LDA run on Ge₅S₄Se (No. 71) finished: formation energy = -0.31 eV/atom
MACE-MPA-0 (machine-learned potential) run on AuGaTe₂ (No. 129) finished: volume = 25.1 Å³/atom